LAK on r2SCAN geometries run on amorphous 1:3:6 indium-gallium-zinc oxide, Zn atom (bonded to 4 O; 3.11 Å from the defect) at an O vacancy holding one H (charge -1; as H on metal; the missing O was bonded to 3 In and 1 Zn; nearest metals In at 2.1 Å, Zn at 2.3 Å, In at 2.4 Å, In at 2.4 Å and In at 3.1 Å) (remark: such values missed their lab check; a learned potential made the glass; it may ionize in a larger cell; metals trap two of the electrons, and in HSE06 such forms are almost never as stable as charge +1) finished: C_Q (e²qQ/h) of ⁶⁷Zn = 23.5 MHz
r2SCAN run on gallium zinc oxide (amorphous, 1 Ga per 5 Zn), Zn atom (bonded to 4 O at 1.98 to 2.04 Å) (the higher in coupling of 2 such), quenched structure 6, no defects (remark: such values missed their lab check; a learned potential made the glass) finished: C_Q (e²qQ/h) of ⁶⁷Zn = 36.6 MHz, ηQ = 0.18
HSE06 on r2SCAN geometries run on gallium zinc oxide (amorphous, 2 Ga per 1 Zn), Zn atom (with a share of the trapped electrons; neighbours O at 1.96, 2.00 and 2.05 Å; nearest metal Ga at 2.49 Å; 1.58 Å from the defect) at an O vacancy (charge 0; the missing O was bonded to 2 Ga and 1 Zn; nearest metals Ga at 1.5 Å, Ga at 1.6 Å, Zn at 1.6 Å, Zn at 3.7 Å and Ga at 3.8 Å) (remark: such values missed their lab check; a learned potential made the glass) finished: C_Q (e²qQ/h) of ⁶⁷Zn = -7.7 MHz, ηQ = 0.46
LAK on r2SCAN geometries run on indium zinc oxide (amorphous, 1 In per 3 Zn), Zn atom (bonded to 3 O; to 4 O without the defect; 2.96 Å from the defect) at interstitial H (charge -1; as H on metal; nearest metals Zn at 1.6 Å, Zn at 1.9 Å, In at 2.2 Å, Zn at 3.0 Å and Zn at 3.1 Å) (remark: such values missed their lab check; a learned potential made the glass; usually not the lowest form at this charge) finished: C_Q (e²qQ/h) of ⁶⁷Zn = 51.5 MHz
HSE06 on r2SCAN geometries run on gallium zinc oxide (amorphous, 1 Ga per 1 Zn), Zn atom (bonded to 3 O and 1 H; to 4 O without the defect; 1.72 Å from the defect) at an O vacancy holding one H (charge -1; as H on metal; the missing O was bonded to 2 Ga and 1 Zn; nearest metals Ga at 1.2 Å, Ga at 1.8 Å, Zn at 2.1 Å, Ga at 3.4 Å and Ga at 3.7 Å) (remark: such values missed their lab check; a learned potential made the glass; metals trap two of the electrons) finished: C_Q (e²qQ/h) of ⁶⁷Zn = 15.8 MHz